First-principles data

harmonic transition-state theory on r2SCAN+rVV10//rev-vdW-DF2 predicts that the reaction AlCpCl* → Al(Cp)* + Cl* on Al-terminated RuAl(100) (remark: the same calculation in rev-vdW-DF2 missed its lab check on barriers; a lower minimum than the products' lies just after the saddle) has a common logarithm of the rate constant of the back reaction in s⁻¹ per site, at 300 °C and unit coverages of 13.1. harmonic transition-state theory on r2SCAN+rVV10//rev-vdW-DF2 gives AlH₃I(a) → AlH₂I(a) + H(a) on Al₃Sc(111)-Al/Sc (remark: the same calculation in rev-vdW-DF2 missed its lab check on barriers; the saddle has no imaginary mode on a rigid slab) a common logarithm of the rate constant of the back reaction in s⁻¹ per site, at 300 °C and unit coverages of 6.4. harmonic transition-state theory on rev-vdW-DF2 predicts that the elementary step NbBr* + H* → Nb* + HBr* on NbSi₂(101̄2) with Si termination (remark: this method missed its lab check on barriers; the surface itself rearranges; only an estimate, as no saddle converged) has a common logarithm of the rate constant of the back reaction in s⁻¹ per site, at 300 °C and unit coverages of 12.9. harmonic transition-state theory on optB88-vdW//rev-vdW-DF2 predicts that I atom transfer from adsorbed SiI₂ to the Si-terminated TaSi₂(101̄2) surface, leaving SiI* (remark: the same calculation in rev-vdW-DF2 missed its lab check on barriers; the surface itself rearranges) has a common logarithm of the rate constant of the back reaction in s⁻¹ per site, at 300 °C and unit coverages of 4.9. harmonic transition-state theory on RPBE//rev-vdW-DF2 gives the elementary step SiHBr* + * → SiH* + Br* on tetragonal MoSi₂(112) with Si termination (remark: the surface itself rearranges) a common logarithm of the rate constant of the back reaction in s⁻¹ per site, at 300 °C and unit coverages of 7.4. harmonic transition-state theory on RPBE//rev-vdW-DF2 predicts that the surface step Ta(CH₃)₂* + H* ⟶ Ta(CH₃)* + CH₄* on Al₃Ta(110) terminated by Al has a common logarithm of the rate constant of the back reaction in s⁻¹ per site, at 300 °C and unit coverages of 2.8. harmonic transition-state theory on optB88-vdW//rev-vdW-DF2 gives the reaction Ti(N(CH3)2)3(Cp)* → Ti(N(CH3)2)3* + (Cp)* on Si-terminated C54-TiSi2(111) (remark: the same calculation in rev-vdW-DF2 missed its lab check on barriers; the surface itself rearranges; a much lower path may exist; DFT didn't follow the whole path) a common logarithm of the rate constant of the back reaction in s⁻¹ per site, at 300 °C and unit coverages of 2.1. harmonic transition-state theory on RPBE//rev-vdW-DF2 predicts that the decomposition of surface-bound SiH₂I to surface-bound SiH₂ and iodine adatom on Mo(111) (remark: no saddle, as the path falls straight to the products; a reactant or product has no intact minimum) has a common logarithm of the rate constant of the back reaction in s⁻¹ per site, at 300 °C and unit coverages of 0.6. harmonic transition-state theory on optB88-vdW//rev-vdW-DF2 gives the surface reaction AlH₃I* + Cu* → AlH₂I* + CuH* on the Al-terminated (001) surface of θ-CuAl₂ (remark: the same calculation in rev-vdW-DF2 missed its lab check on barriers) a common logarithm of the rate constant of the back reaction in s⁻¹ per site, at 300 °C and unit coverages of 11.2. harmonic transition-state theory on RPBE//rev-vdW-DF2 predicts that the reaction Ti(Cp)* + H* → Ti* + CpH* on N/Ti-terminated TiN(100) has a common logarithm of the rate constant of the back reaction in s⁻¹ per site, at 300 °C and unit coverages of 12.5. harmonic transition-state theory on r2SCAN+rVV10//rev-vdW-DF2 gives the reaction Co(tmeda)Cl2* → Co(tmeda)Cl* + Cl* on Co/Si-terminated CoSi(100) (tmeda: tetramethylethylenediamine) (remark: the same calculation in rev-vdW-DF2 missed its lab check on barriers; the slab's lower magnetic state isn't used) a common logarithm of the rate constant of the back reaction in s⁻¹ per site, at 300 °C and unit coverages of 13.0 and a log10 of the probability of reaction per surface impingement from the gas at 300 °C of 0.0. harmonic transition-state theory on rev-vdW-DF2 gives the reaction Co(CH3C(O)CHC(CH2)O)(acac)2* → Co(acac)2* + CH3C(O)CHC(CH2)O* on Si-terminated CoSi2(111) (acac: acetylacetonate) (remark: this method missed its lab check on barriers; no saddle, as the path falls straight to the products) a common logarithm of the rate constant of the back reaction in s⁻¹ per site, at 300 °C and unit coverages of 8.5.